Formula & Case & Method & Remark & Result \\
\hline
reactant complex of the gas-phase ligand exchange Cu(hfac)(vtms) + AlH3 → CuH(vtms) + AlH2(hfac) & singlet; hfac: hexafluoroacetylacetonate, vtms: vinyltrimethylsilane, SiC5H12 & ωB97X-D3(BJ) & - & molar entropy at 298 K and 1 bar referenced to the isolated reactants -155.6 J/(mol K); Cu–Al distance for the extra bond between the two reactants 2.92 Å; Mayer bond order of the additional Cu–Al bond between the two reactants 0.20; C–Al distance for the extra bond between the two reactants 2.18 Å; Mayer bond order of the additional C–Al bond between the two reactants 0.49; Σq_Hirshfeld (atoms of reactant 1) 0.21 e \\
intermediate of the gas-phase ligand exchange Mo(CH2CHCH2)Cp(CO)2 + AlH3 → MoH(CH2CHCH2)(CO)2 + AlH2Cp & spin singlet, original and newly formed bonds coexisting & ωB97X-D3(BJ) & - & molar entropy at 298 K and 1 bar referenced to the isolated reactants -153.6 J/(mol K); Mo–Al distance for the extra bond between the two reactants 2.58 Å; Mayer bond order of the additional Mo–Al bond between the two reactants 0.51; Mo–H distance for the extra bond between the two reactants 1.92 Å; Mayer bond order of the additional Mo–H bond between the two reactants 0.35; Σq_Hirshfeld (atoms of reactant 1) 0.01 e \\
product complex of the gas-phase ligand exchange Pt(CH3)3Cp + AlH3 → PtH(CH3)2Cp + AlH2(CH3) & spin-zero state & ωB97X-D3(BJ) & - & molar entropy at 298 K and 1 bar referenced to the isolated reactants -158.9 J/(mol K); Pt–Al distance for the extra bond between the two reactants 2.83 Å; Mayer bond order of the additional Pt–Al bond between the two reactants 0.24; Σq_Hirshfeld (atoms of reactant 1) 0.13 e \\
reactant complex of the gas-phase reaction Ru(EtCp)2 + C6H5OH → Ru(OC6H5)(EtCp) + EtCpH & singlet; second reactant: a molecular model of a phenolic hydroxyl; surface modeled: an oxidised carbon mask, or a resist; EtCpH: 1-ethylcyclopentadiene & ωB97X-D3(BJ) & - & molar entropy at 298 K and 1 bar referenced to the isolated reactants -169.9 J/(mol K); Σq_Hirshfeld (atoms of reactant 1) 0.06 e \\
intermediate in the oxidative addition reaction RhCl(PF3) + SiH4 → RhH(SiH3)Cl(PF3) in the gas phase & triplet state, old and new bonds both present & ωB97X-D3(BJ) & - & molar entropy at 298 K and 1 bar referenced to the isolated reactants -132.0 J/(mol K); Rh–H distance for the extra bond between the two reactants 1.90 Å; Mayer bond order of the additional Rh–H bond between the two reactants 0.27; Σq_Hirshfeld (atoms of reactant 1) -0.11 e; sum of atomic spin populations over the first reactant 1.77 \\
the reactant complex of the gas-phase reaction Zr(N(CH3)2)4 + SiH3NHSiH3 → Zr(N(SiH3)2)(N(CH3)2)3 + HN(CH3)2 & singlet; second reactant: a molecular model of an imide bridge; surface modeled: silicon nitride & ωB97X-D3(BJ) & - & molar entropy at 298 K and 1 bar referenced to the isolated reactants -237.1 J/(mol K); N–Si distance for the extra bond between the two reactants 2.03 Å; Mayer bond order of the additional N–Si bond between the two reactants 0.55; Σq_Hirshfeld (atoms of reactant 1) 0.14 e \\
product complex of the gas-phase silylation Ti(N(CH3)2)4 + SiH4 → Ti(N(CH3)2)3(SiH3) + HN(CH3)2 & spin-zero state & ωB97X-D3(BJ) & - & molar entropy at 298 K and 1 bar referenced to the isolated reactants -151.7 J/(mol K); Σq_Hirshfeld (atoms of reactant 1) 0.12 e \\
reactant complex of the gas-phase oxidative addition Ir(acac) + CH3OH → IrH(CH3O)(acac) & singlet; acac: acetylacetonate & ωB97X-D3(BJ) & - & molar entropy at 298 K and 1 bar referenced to the isolated reactants -156.3 J/(mol K); Σq_Hirshfeld (atoms of reactant 1) -0.21 e \\
the product complex of the gas-phase ligand exchange Ga(CH3)3 + AlH3 → GaH(CH3)2 + AlH2(CH3) & singlet & ωB97X-D3(BJ) & - & molar entropy at 298 K and 1 bar referenced to the isolated reactants -148.6 J/(mol K); Ga–Al distance for the extra bond between the two reactants 2.59 Å; Mayer bond order of the additional Ga–Al bond between the two reactants 0.32; Ga–H distance for the extra bond between the two reactants 1.76 Å; Mayer bond order of the additional Ga–H bond between the two reactants 0.43; Σq_Hirshfeld (atoms of reactant 1) -0.03 e \\
pre-reactive complex for the oxidative addition reaction IrCl3 + SiH4 → IrH(SiH3)Cl3 in the gas phase & triplet state & ωB97X-D3(BJ) & - & molar entropy at 298 K and 1 bar referenced to the isolated reactants -104.5 J/(mol K); Σq_Hirshfeld (atoms of reactant 1) 0.05 e; sum of atomic spin populations over the first reactant 2.00 \\
product adduct in the gas-phase ligand-exchange reaction of SnCl$_{4}$ with AlH(CH$_{3}$)$_{2}$ to give SnHCl$_{3}$ and Al(CH$_{3}$)$_{2}$Cl & spin-zero state & ωB97X-D3(BJ) & - & molar entropy at 298 K and 1 bar referenced to the isolated reactants -155.4 J/(mol K); Cl–Al distance for the extra bond between the two reactants 2.41 Å; Mayer bond order of the additional Cl–Al bond between the two reactants 0.46; Σq_Hirshfeld (atoms of reactant 1) -0.05 e \\
reactant complex of the gas-phase abstraction Ir(MeCp)(cod) + OH → Ir(cyclo[CH2CH2CHCHCH2CHCHCH])(MeCp) + H2O & doublet; cod: 1,5-cyclooctadiene & ωB97X-D3(BJ) & - & molar entropy at 298 K and 1 bar referenced to the isolated reactants -138.5 J/(mol K); Ir–O distance for the extra bond between the two reactants 2.11 Å; Mayer bond order of the additional Ir–O bond between the two reactants 0.72; Σq_Hirshfeld (atoms of reactant 1) 0.29 e; sum of atomic spin populations over the first reactant 0.85 \\
complex between the products Rh(CH$_{2}$CHCH$_{2}$)$_{2}$I and CH$_{3}$CHCH$_{2}$ of the gas-phase Rh(CH$_{2}$CHCH$_{2}$)$_{3}$ + HI protolysis & spin-zero state & ωB97X-D3(BJ) & - & molar entropy at 298 K and 1 bar referenced to the isolated reactants -145.9 J/(mol K); Σq_Hirshfeld (atoms of reactant 1) 0.30 e \\
reactant complex of the gas-phase ligand exchange SiH3N(CH3)2 + Al(N(CH3)2)3 → SiH2(N(CH3)2)2 + AlH(N(CH3)2)2 & spin-zero state & ωB97X-D3(BJ) & - & molar entropy at 298 K and 1 bar referenced to the isolated reactants -206.4 J/(mol K); N–Al distance for the extra bond between the two reactants 1.98 Å; Mayer bond order of the additional N–Al bond between the two reactants 0.61; Σq_Hirshfeld (atoms of reactant 1) 0.06 e \\
reactant complex of the gas-phase reaction H2O + Si(OH)3(Si(OH)3) → SiH(OH)3 + Si(OH)4 & singlet; second reactant: a molecular model of an oxygen vacancy, which is an Si-Si bond; surface modeled: silica & ωB97X-D3(BJ) & - & molar entropy at 298 K and 1 bar referenced to the isolated reactants -135.7 J/(mol K); Σq_Hirshfeld (atoms of reactant 1) 0.04 e \\
precursor complex for the gas-phase NbF$_{5}$ + SiCl$_{2}$ → Nb(SiCl$_{2}$F)F$_{4}$ insertion & spin-zero state & ωB97X-D3(BJ) & - & molar entropy at 298 K and 1 bar referenced to the isolated reactants -157.4 J/(mol K); Nb–Cl distance for the extra bond between the two reactants 2.47 Å; Mayer bond order of the additional Nb–Cl bond between the two reactants 0.69; Σq_Hirshfeld (atoms of reactant 1) 0.00 e \\
product adduct in the gas-phase ligand-exchange reaction of MoO$_{2}$Cl$_{2}$ with AlH$_{3}$ to give MoH(O)$_{2}$Cl and AlH$_{2}$Cl & spin-zero state & ωB97X-D3(BJ) & - & molar entropy at 298 K and 1 bar referenced to the isolated reactants -148.2 J/(mol K); O–Al distance for the extra bond between the two reactants 1.82 Å; Mayer bond order of the additional O–Al bond between the two reactants 0.72; Σq_Hirshfeld (atoms of reactant 1) -0.01 e \\
reactant complex of the gas-phase reaction Al(CH3CH(CH3)O)(CH3)2 + Si(OH)(OSiH3)3 → Al(OSi(OSiH3)3)(CH3CH(CH3)O)(CH3) + CH4 & singlet; second reactant: a molecular model of a lone silanol; surface modeled: silica & ωB97X-D3(BJ) & - & molar entropy at 298 K and 1 bar referenced to the isolated reactants -247.5 J/(mol K); Σq_Hirshfeld (atoms of reactant 1) -0.17 e \\
pre-reactive complex for gas-phase ligand exchange between RuCl4 and SiH3N(CH3)2 to give Ru(N(CH3)2)Cl3 and SiH3Cl & singlet state & ωB97X-D3(BJ) & a ground state's spin is unsure & molar entropy at 298 K and 1 bar referenced to the isolated reactants -189.1 J/(mol K) \\
reactant complex of the gas-phase abstraction Ni(tmeda)Cl2 + CH3 → Ni(tmeda)Cl + CH3Cl & doublet; tmeda: tetramethylethylenediamine & ωB97X-D3(BJ) & spin-contaminated & molar entropy at 298 K and 1 bar referenced to the isolated reactants -169.3 J/(mol K); Ni–C distance for the extra bond between the two reactants 1.97 Å; Mayer bond order of the additional Ni–C bond between the two reactants 0.87; Σq_Hirshfeld (atoms of reactant 1) 0.00 e; sum of atomic spin populations over the first reactant 1.29 \\
reactant complex for gas-phase abstraction from AlCl3 by SiCl3 to give AlCl2 and SiCl4 & doublet state & ωB97X-D3(BJ) & - & molar entropy at 298 K and 1 bar referenced to the isolated reactants -151.8 J/(mol K); Al–Cl distance for the extra bond between the two reactants 2.42 Å; Mayer bond order of the additional Al–Cl bond between the two reactants 0.47; Σq_Hirshfeld (atoms of reactant 1) -0.22 e; sum of atomic spin populations over the first reactant 0.09 \\
reactant complex of the gas-phase reaction Si(CH3)2(N(CH3)2)2 + C6H5OH → Si(CH3)2(OC6H5)(N(CH3)2) + HN(CH3)2 & singlet; second reactant: a molecular model of a phenolic hydroxyl; surface modeled: an oxidised carbon mask, or a resist & ωB97X-D3(BJ) & - & molar entropy at 298 K and 1 bar referenced to the isolated reactants -173.6 J/(mol K); Σq_Hirshfeld (atoms of reactant 1) 0.10 e \\
pre-reaction complex for the gas-phase abstraction reaction CoCl$_{2}$ + CH$_{3}$ → CoCl + CH$_{3}$Cl & spin triplet & ωB97X-D3(BJ) & spin-contaminated & molar entropy at 298 K and 1 bar referenced to the isolated reactants -125.0 J/(mol K); Co–C distance for the extra bond between the two reactants 1.98 Å; Mayer bond order of the additional Co–C bond between the two reactants 0.83; Σq_Hirshfeld (atoms of reactant 1) -0.12 e; sum of atomic spin populations over the first reactant 2.34 \\
intermediate of the gas-phase abstraction NiCl2 + CH3 → NiCl + CH3Cl & doublet, with both the old and the new bonds & ωB97X-D3(BJ) & spin-contaminated & molar entropy at 298 K and 1 bar referenced to the isolated reactants -117.1 J/(mol K); Σq_Hirshfeld (atoms of reactant 1) -0.19 e; sum of atomic spin populations over the first reactant 1.00 \\
product adduct in the gas-phase ligand-exchange reaction of AlF$_{3}$ with TiCl$_{4}$ to give AlClF$_{2}$ and TiCl$_{3}$F & spin-zero state & ωB97X-D3(BJ) & - & molar entropy at 298 K and 1 bar referenced to the isolated reactants -145.0 J/(mol K); F–Ti distance for the extra bond between the two reactants 2.08 Å; Mayer bond order of the additional F–Ti bond between the two reactants 0.35; Σq_Hirshfeld (atoms of reactant 1) -0.05 e \\
post-reaction complex of the abstraction WF$_{6}$ + SiCl$_{3}$ → WF$_{5}$ + SiCl$_{3}$F in the gas phase & doublet spin state & ωB97X-D3(BJ) & - & molar entropy at 298 K and 1 bar referenced to the isolated reactants -140.7 J/(mol K); Σq_Hirshfeld (atoms of reactant 1) -0.29 e; sum of atomic spin populations over the first reactant 1.00 \\
the reactant complex of the gas-phase protolysis SiH2Cl2 + HN(CH3)2 → SiH2ClN(CH3)2 + HCl & singlet & ωB97X-D3(BJ) & - & molar entropy at 298 K and 1 bar referenced to the isolated reactants -159.5 J/(mol K); Σq_Hirshfeld (atoms of reactant 1) -0.26 e \\
the reactant complex of the gas-phase ligand exchange MoO2Cl2 + AlI3 → MoO2ClI + AlClI2 & singlet & ωB97X-D3(BJ) & - & molar entropy at 298 K and 1 bar referenced to the isolated reactants -174.5 J/(mol K); O–Al distance for the extra bond between the two reactants 1.86 Å; Mayer bond order of the additional O–Al bond between the two reactants 0.63; Σq_Hirshfeld (atoms of reactant 1) 0.15 e \\
pre-reactive complex for the oxidative addition reaction RhCl(PF3)2 + HI → RhHClI(PF3)2 in the gas phase & singlet state & ωB97X-D3(BJ) & - & molar entropy at 298 K and 1 bar referenced to the isolated reactants -145.5 J/(mol K); Σq_Hirshfeld (atoms of reactant 1) -0.24 e \\
product complex of the gas-phase ligand exchange Pt(acac)2 + SiH2Cl2 → Pt(acac)Cl + SiH2ClOC(CH3)(CHC(CH3)(O)) & singlet; acac: acetylacetonate & ωB97X-D3(BJ) & - & molar entropy at 298 K and 1 bar referenced to the isolated reactants -160.5 J/(mol K); Pt–Cl distance for the extra bond between the two reactants 2.32 Å; Mayer bond order of the additional Pt–Cl bond between the two reactants 0.57; Σq_Hirshfeld (atoms of reactant 1) 0.22 e \\
product adduct in the gas-phase ligand-exchange reaction of InCl$_{3}$ with AlH(CH$_{3}$)$_{2}$ to give InHCl$_{2}$ and Al(CH$_{3}$)$_{2}$Cl & spin-zero state & ωB97X-D3(BJ) & - & molar entropy at 298 K and 1 bar referenced to the isolated reactants -172.9 J/(mol K); Cl–Al distance for the extra bond between the two reactants 2.32 Å; Mayer bond order of the additional Cl–Al bond between the two reactants 0.63; Σq_Hirshfeld (atoms of reactant 1) 0.02 e \\
pre-reactive complex for the protonolysis reaction ZnCl$_{2}$ + HCOOH → Zn(HCOO)Cl + HCl in the gas phase & spin-zero state & ωB97X-D3(BJ) & - & molar entropy at 298 K and 1 bar referenced to the isolated reactants -139.5 J/(mol K); Σq_Hirshfeld (atoms of reactant 1) -0.11 e \\